r²SCAN's bands with HSE06's correction to the gap (with spin-orbit coupling) predicts that Ca3(BO3)P (space group P63/mmc) (temperature: 600, carriers: electrons, doping: 19) has a calculated band gap with spin-orbit coupling of 3.29 eV.
r²SCAN+U gives tetragonal SrMg6MnO8 (space group P4/mmm, No. 123) a largest atomic moment of 4.03 μB, a magnetisation of 0.00 T and a lead of parallel spins over the best other order of -54 meV per magnetic atom.
DFT-r2SCAN predicts that cubic ordered InAs0.25P0.75 (space group P-43m, No. 215) has an electronic permittivity by r2SCAN of 10.25.
rev-vdW-DF2 predicts that GeAs3S6 (space group R3) has a volume of 24 Å³/atom.
a learned potential predicts that trigonal ordered Mg0.8Cd0.2Te (space group P3m1, No. 156) (pair: Cd Mg) has a cost of the cheapest exchange of two atoms by a learned potential, in cells that it relaxed and DFT didn't of -0.01 eV and a height of the lowest other order in the smallest cells, or in any if it lies clearly below the crystal, by a learned potential, in cells that it relaxed and DFT didn't of -1 meV per atom.
HSEsol predicts that orthorhombic In4Te3 (space group Pnnm, No. 58) has a net moment of 0.0 μB/atom.
r²SCAN, Reuss's bound at 300 K predicts that cubic Fe3AlH (space group Pm-3m, No. 221) has a Reuss bulk modulus at 300 K by r2SCAN of 143.2 GPa.
HSE06, on the structure from r²SCAN predicts that rhombohedral LiLa2FeO6 (space group R-3, No. 148) has an electronic permittivity of 5.60.
DFT-r2SCAN predicts that monoclinic Sr2ScRuO6 (space group C2/m, No. 12) has a lead of the lowest order, collinear or not, over parallel spins of 65 meV per magnetic atom.
DFT-HSE06 gives MgB2O4 (space group Pbcn) a calculated least direct gap of 7.34 eV.
DFT-HSE06 predicts that orthorhombic Ba2La2O5 (space group Pnma, No. 62) has a calculated band gap of 3.9 eV.
r²SCAN+rVV10 gives the monoclinic As16S17(10-2) surface (space group P2, No. 3) a surface energy of 0.2 J/m2.
DFT-r2SCAN predicts that orthorhombic CaGe6N8 (space group Imm2, No. 44) has an energy of formation of -0.3 eV/atom.
r²SCAN with independent particles and HSE06's gap, at long wavelengths gives chalcopyrite-ordered GaSb0.5As0.5 (gap: HSE06, wavelength: 589, thickness: 500) a long-wave refractive index by independent particles of 3.467 and a long-wave birefringence by independent particles of 0.000.
r²SCAN+rVV10 predicts that orthorhombic SrSe3 (space group Aea2, No. 41) has a net moment of 0.0 μB/atom.
HSE06, intrinsic part, bands filled at 300 K predicts that rhombohedral Sb3Te2 (space group R-3m, No. 166) has a spin Hall conductivity in HSE06 of 126 ħ/e S/cm and a spin Hall conductivity in HSE06 with the spin along its own flow of 51 ħ/e S/cm.
DFT-r2SCAN gives Ba8In2Ga (space group C2/m) a largest atomic moment of 0.31 μB, a magnetisation of 0.02 T and a size of the spin polarisation at Fermi level of 81 %.
DFT-r2SCAN predicts that orthorhombic Sc2ZrCo (space group Cmcm, No. 63) has a volume of 20 Å³/atom.
r²SCAN+rVV10 predicts that NdSBr (space group P21/c) (remark: 4f levels left out) has a calculated band gap of 2.9 eV.
G0W0@r²SCAN gives rhombohedral Ca4Se3 (space group R-3m, No. 166) a narrowing of the bands at the Fermi level by G0W0 from r2SCAN of -24 %, an occupied bandwidth by G0W0 from r2SCAN of 2.21 eV and a quasiparticle weight Z at the Fermi level by G0W0 from r2SCAN of 0.618.
DD-r²SCANH with spin-orbit coupling predicts that orthorhombic Mg2ZnO3 (space group Immm, No. 71) has a calculated band gap of 6.3 eV.
isotropic Eliashberg theory in r²SCAN gives orthorhombic LaAg10Al2 (space group Fmmm, No. 69) a superconducting temperature by isotropic Eliashberg theory in r2SCAN, with any correction for spin-orbit coupling of 0.0 K.
r²SCAN+rVV10 predicts that the rhombohedral NaSn2As2(01-15) surface (space group R-3m, No. 166) has a work function of 4.6 eV.
DFT-HSE06 predicts that Rb2SiAs2 (space group Ibam) has a calculated least direct gap of 2.06 eV.
DFT-HSE06 predicts that tetragonal Ag2BeSnSe4 (space group I-4, No. 82) (temperature: 300) has a lattice thermal conductivity in its best direction at 300 K by the Boltzmann equation in HSE06 of 1.34 W/(m K), a mean lattice thermal conductivity with one isotope of each element at 300 K by the Boltzmann equation in HSE06 of 1.30 W/(m K), a share of the heat-carrying phonons' scattering that is by four-phonon collisions at 300 K by the Boltzmann equation in HSE06 of 26.7 %, a free path beyond which half of the heat is carried at 300 K by the Boltzmann equation in HSE06 of 49.5 nm, a lattice thermal conductivity along a at 300 K by the Boltzmann equation in HSE06 of 1.34 W/(m K) and a lattice thermal conductivity along b at 300 K by the Boltzmann equation in HSE06 of 1.34 W/(m K).
DFT-HSE06 predicts that rhombohedral ordered Cd0.8Zn0.2O (space group R-3m, No. 166) has an energy of formation of -1.1 eV/atom.
Boltzmann equation in r²SCAN+rVV10, with Sc's mass set to 118 gives orthorhombic BiScS3 (space group Pnma, No. 62) (temperature: 300, mass of: Sc, mass: 118.0) a mean lattice thermal conductivity at 300 K by the Boltzmann equation in r2SCAN, with one element's mass changed of 2.22 W/(m K), a lattice thermal conductivity in its best direction at 300 K by the Boltzmann equation in r2SCAN, with one element's mass changed of 4.02 W/(m K), a lattice thermal conductivity in its worst direction at 300 K by the Boltzmann equation in r2SCAN, with one element's mass changed of 1.14 W/(m K), a ratio of the best direction's lattice thermal conductivity to the worst's at 300 K by the Boltzmann equation in r2SCAN, with one element's mass changed of 3.52, a mean lattice thermal conductivity with one isotope of each element at 300 K by the Boltzmann equation in r2SCAN, with one element's mass changed of 2.22 W/(m K) and a mean width of the phonons, as a share of their frequency, at 300 K by the Boltzmann equation in r2SCAN, with one element's mass changed of 2.38 %.
r²SCAN+rVV10 gives the (2-1-13) surface of GeSb3Te6 (space group R3) (remark: perhaps lowered by a distortion) a surface energy of 0.3 J/m2.
DFT-HSE06 gives monoclinic Hg2Cd2TeSe3 (space group C2, No. 5) a calculated band gap of 0.7 eV.
Boltzmann equation in r²SCAN predicts that rhombohedral Y3ScS6 (space group R3, No. 146) has a share of the lattice thermal conductivity that is tunnelling between modes at 300 K by the Boltzmann equation in r2SCAN of 4.00 %, a ratio of the best direction's lattice thermal conductivity to the worst's at 300 K by the Boltzmann equation in r2SCAN of 1.21, a lattice thermal conductivity in its worst direction at 300 K by the Boltzmann equation in r2SCAN of 4.08 W/(m K), a mean width of the phonons, as a share of their frequency, at 300 K by the Boltzmann equation in r2SCAN of 1.70 % and a mean lattice thermal conductivity in r2SCAN at 300 K of 4.37 W/(m K).
DFT-r2SCAN predicts that tetragonal Au2HgIn2Sn (space group P-4m2, No. 115) has a shear modulus of 16 GPa and a Young's modulus of 44 GPa.
DFT-r2SCAN predicts that Sr3Ta6Si4O26 (space group P-62m) has a density of 5.91 g/cm³, an energy above competing phases of 5 meV/atom and a cohesive energy of 6.94 eV/atom.